Calculated properties

Crystal, Symmetry, Case, Theory, Remark, ΔEf [eV/atom], observed
orthorhombic AlDyO₃, Pnma, -, r2SCAN meta-GGA, doubtful: it includes the strain energy of another functional's geometry, -3.64, "formation enthalpy = -1794.6 kJ/mol (perovskite, 298 K)"
monoclinic BaCaCoN₂, C2/m, -, BEEF-vdW, doubtful: it includes the strain energy of another functional's geometry, -0.51, -
Pb2SnSTe2, P-3m1, -, r2SCAN meta-GGA, -, -0.47, -
cubic Au₄BaBi, F4̄3m, -, MS1, doubtful: it includes the strain energy of another functional's geometry, -0.40, -
Cr4SnS8, F-43m, -, PET-OMat-S (machine-learned potential), -, -0.63, -
Ti3Cu4Al2, P-3m1, -, SevenNet-l3i5 (machine-learned potential), -, -0.29, -
tetragonal Ba₃LaMg₄, P4/mmm, -, r²SCAN+D3(BJ)-ATM, doubtful: it includes the strain energy of another functional's geometry, -0.05, -
Sr2PdAuZn2, Pmc21, -, r2SCAN meta-GGA, -, -0.59, -
monoclinic ordered Sb₃Te₁.₅Se₀.₅, Pm, -, SG4, -, -0.07, -
monoclinic IrPt₃Si₄, Pm, -, r2SCAN meta-GGA, -, -0.74, -
orthorhombic Cu₂O₃Si, Cmc2₁, -, GAM, doubtful: it includes the strain energy of another functional's geometry, -1.32, -
Mg3ZrTa2Zn3Sn3, P-1, -, PET-MAD-S 1.6 (machine-learned potential), -, -0.04, -
orthorhombic Nb₂O₈RuW, Cmmm, -, r²SCAN+rVV10, -, -2.30, -
monoclinic RuSe₂, C2/m, "two-dimensional (2D) nanosheet, 1 layer", SevenNet-0 (machine-learned potential), doubtful: it includes the strain energy of another functional's geometry, -0.33, -
W3Ta3Al2, Pmm2, -, PET-OMAD-S (machine-learned potential), -, -0.10, -
orthorhombic Ga₂In₅Pt₈Zn, Amm2, -, r2SCAN meta-GGA, -, -0.47, -